Calculated properties

## tantalum carbide TaC (Fm-3m), Be_Ta
r²SCAN results
Be Bader charge: 1.71 e
atomic magnetic moment of beryllium: 0 μB
defect relaxation volume: -2.3 Å^3
shortest beryllium-carbon distance: 1.88 angstrom

## hydroxylated (-111) surface of monoclinic ZrO2 with 4.5 bridging OH groups per nm², C atom (bonded to H and 2 C; one of 5 alike) of intact adsorbed PhSH, coverage 0.75 per nm²
HSE06 ΔSCF on r2SCAN+rVV10 geometries results
remark: its lab check passed, but had no case like this; at best metastable, as a reacted form is lower
C 1s binding energy (referenced to the vacuum level of the adsorbate-free surface, calibrated to one measured line): 289.75 eV

## CO adsorbed on Al/Rh-terminated RhAl(110) precovered with 5.9 Al(CH3) per nm², 1.01 nm² cell
optB88-vdW//rev-vdW-DF2 results
remark: the same calculation in rev-vdW-DF2 missed its lab check on clean surfaces; the layer rearranges into a higher form than its reference, and a lower one may exist
adsorption energy E_ads (negative = bound): -0.93 eV
ΔE_ads relative to the clean surface (positive = weaker adsorption): 0.88 eV

## amorphous In-Ga-Zn-O (In:Ga:Zn = 1:1:4), Ga atom (bonded to 4 O at 1.81 to 1.89 Å) (the higher in coupling of 2 such), defect-free, quenched sample 5
r2SCAN with semicore states results
remark: such values missed their lab check; a learned potential made the glass
⁷¹Ga NMR quadrupolar coupling parameter C_Q: 13.2 MHz

## Cu diffusion along the coincidence interface of Ru(0001) with O-terminated α-quartz SiO2(0001), matched at 13:4 surface cells, rotated by 13.9°, SiO2 strained by -0.9% and -0.9%
GGA-PBEsol results
remark: the same calculation in r2SCAN missed its lab check; an idealized interface
relative stability of substitutional Cu (energy above the lowest-energy Cu state there): 0.00 eV
ΔE(Cu_Ru–V_Ru) vs. the lowest-energy Cu configuration there: 0.35 eV
energy of the Cu interstitial/interstitialcy relative to the lowest-energy Cu configuration there: 0.47 eV

## amorphous indium zinc oxide (In:Zn = 1:1 in atomic ratio) with interstitial fluorine, charge -1, as a fluoride ion, with F bonded to Zn at 2.06 Å, In at 2.12 Å
r²SCAN results
remark: a learned potential made the glass
highest local vibrational mode frequency of the defect (harmonic, frozen host): 398 cm⁻¹
Bader charge on that F atom: -0.80 e

## clean Ir(111) surface, band of the symmetric C-H stretch of CH3 bonded to C (the higher in wavenumber of 2 such; one mode per cell) at the reacting site after the step ZnEt2 → ZnEt* + Et*, 1.0 nm² cell
r2SCAN+rVV10 results
remark: not checked against measurements; noisy force constants; the product may have lower forms
IR intensity per cell from the dynamic dipole normal to the surface: 2.5 km/mol

## pre-reactive complex for the protonolysis reaction Sn(OH)Cl + H2O → Sn(OH)2 + HCl in the gas phase, singlet
ωB97M-V//ωB97X-D3(BJ) results
remark: not checked against measurements
H(298 K) − ΣH(free reactants, 298 K): -54.7 kJ mol⁻¹